* amorphous HfO2 bearing 6.7 fluorine atoms per square nanometer, surface Hf atom (bonded to 3 O and 3 F, and to N of the adsorbate; 2.7 Å below the adsorbate-free surface's top heavy atom) beside intact adsorbed HNMe2, coverage = 0.84/nm2: r2SCAN+rVV10 (remark: one small patch, and a learned potential made the glass; the surface is metastable, as it has a lower form; a bond of the surface opens) shortest Hf–O bond length 1.98 angstrom, longest Hf–O bond 2.05 angstrom, shortest Hf–F bond length 2.20 angstrom, longest Hf–F bond 2.26 angstrom, Hf–N(ads) bond length 2.36 angstrom